{"compound": "Mn3Fe3Co2", "space_group": "P-4m2", "method": "DFT-LDA", "density of states within about 0.4 eV of the Fermi level [states/eV per atom]": 1.357, "spin polarisation near the Fermi level [%]": 21.79, "largest spin moment on one atom [μB]": 2.369}
{"compound": "Na3Cs", "space_group": "P4/mmm", "method": "PBE+D3(BJ)", "energy of formation [eV/atom]": 0.06}
{"compound": "ScBAs2", "space_group": "Cm", "system": "neutral Sc vacancy (12-fold site), 36-atom cell, from the pure elements", "method": "MACE-MPA-0 (machine-learned potential)", "defect formation energy [eV]": 2.94}
{"compound": "SnSi3", "space_group": "P3m1", "system": "(11-20) surface, 6.0 Å film, hydrogen-capped", "method": "GGA-PBEsol", "surface energy relative to the bulk and H2 molecules [J/m²]": 0.151}
{"compound": "SrCl2", "space_group": "Pnnm", "method": "PET-OMAD-S+D3(BJ) (machine-learned potential)", "energy of formation [eV/atom]": -2.60, "experiment": "SrCl2 (Fm-3m): formation enthalpy -828.4 kJ/mol (298 K)"}
{"compound": "Pt3HfS3Se5", "space_group": "Pm", "system": "2D slab, layer count 1", "method": "r²SCAN+D3(BJ)", "energy of formation [eV/atom]": -0.66}
{"compound": "ZrTiO4", "system": "(001) film, about 8 Å thick ({001} on the underlying tetragonal axes), with S for the outermost O", "method": "HSE", "ionization energy [eV]": 7.46}
{"compound": "(11-20)-oriented Ga2CO surface", "space_group": "P3m1", "system": "5.0 Å thick layer", "method": "PBE+D3(BJ)", "remark": "doubtful: it includes the strain energy of another functional's geometry", "surface energy [J/m2]": 1.47}
{"compound": "rock-salt MgSe", "space_group": "Fm-3m", "method": "GGA-PBE", "volume [Å³/atom]": 20.9}
{"compound": "1T-TiS2", "system": "neutral interstitial titanium (Ti_{i}), biaxially strained by +1.5% in the (0001) plane, cell of 27 atoms", "method": "DFT-LDA", "density of states within about 0.4 eV of the Fermi level [states/eV per atom]": 0.428}
{"compound": "Ru2Zr", "space_group": "P6_3/mmc", "system": "neutral vacancy on the ruthenium sublattice (VRu) (site 2 of 2), 36-atom supercell, Ru-rich conditions", "method": "GGA-PBEsol", "defect formation energy [eV]": 2.79}
{"compound": "RuRhO4", "space_group": "P21/c", "system": "(001) surface, 10.3 Å film", "method": "GGA-PBE", "work function [eV]": 5.42}